First-principles data

According to DFT (PBEsol), Sc3GeTe2 (Fddd) has a mean density of states in a window of roughly ±0.4 eV centred on E_F of 0.411 states/eV per atom.

At the HSE06 hybrid DFT level, the point defect Ag_Cu in Ti3Co2Cu3 (P-62m) (1 out of 9) shows a mean density of states in a window of roughly ±0.4 eV centred on E_F of 0.374 states/eV per atom.

At the r2SCAN+rVV10 level, the (100) Cs2NiCl5 surface (I4mm) (film 14.4 angstroms in thickness) shows a maximum local spin moment of 0.853 μB.

At the HISS level, the (10-10) surface of Mg6AuBi2 (P-62m) (19.8 Å film) (remark: doubtful: it includes the strain energy of another functional's geometry) shows a surface formation energy of 0.5 J/m^2.

At the r2SCAN meta-GGA level, the neutral point defect V_Sc in Ca2Sc2Sb2P (I4/mmm) (35-atom supercell) shows a mean density of states in a window of roughly ±0.4 eV centred on E_F of 0.428 states/eV per atom.

At the r2SCAN meta-GGA level, the (110) ScIrBi surface (F-43m) (film 6.8 angstroms in thickness) shows a work function φ of 3.9 eV.

At the r2SCAN+SOC level, a neutral H interstitial in Sc8As3Te4S (R-3m) (32-atom cell, from the pure elements) shows a ΔE_f of 0.5 eV.

At the HISS level, the (110) Fe3GaAl2 surface (P4/mmm) (film 8.1 angstroms in thickness) shows a mean density of states in a window of roughly ±0.2 eV centred on E_F of 0.182 states/eV per atom, a spin polarization ratio near the Fermi energy of 8.05 % and a maximum local spin moment of 2.957 μB.

According to r2SCAN meta-GGA, the (110) Nb2VAu surface (P4/mmm) (film 4.6 angstroms in thickness) has a calculated band gap E_g of 0.0 eV.

At the r2SCAN meta-GGA level, Sb substituting for P in Y2VPO8 (I-4m2) (1 in 4) shows a substitution energy of 5.2 eV.

At the DFT (PBEsol) level, RhIn2S4 (Imma) shows a mean density of states in a window of roughly ±0.4 eV centred on E_F of 0.246 states/eV per atom.

At the HSE06 hybrid DFT level, the (111) Mg8SiSn3 surface (Pm-3m) (film 3.8 angstroms in thickness) shows a calculated band gap E_g of 0.8 eV.

At the r2SCAN+SOC level, Ti2In (Cmcm) (remark: doubtful: it includes the strain energy of another functional's geometry) shows a ΔH_f of -0.2 eV per atom.

According to r2SCAN+rVV10, the point defect Zn_Co in Co4PdSe8 (I-4m2) (1 out of 8) has a mean density of states in a window of roughly ±0.4 eV centred on E_F of 0.554 states/eV per atom.

At the HSE06 hybrid DFT level, the point defect S_Sb (site 1 of 6) in In3Ga4AsSb6 (Cm) (1 out of 18) shows a calculated HOMO-LUMO energy gap ΔE_HL of 0.000 eV.

At the N12-SX level, the (110) Fr2KAlCl6 surface (Fm-3m) (film 15.0 angstroms in thickness) shows a calculated band gap E_g of 5.3 eV.